## potassium niobium selenide KNbSe2 in No. 194
r2SCAN+rVV10, from the elastic constants results
longitudinal sound speed of a polycrystal: 4.82 km/s
shear sound speed of a polycrystal: 2.84 km/s
Debye temperature from the elastic constants: 331 K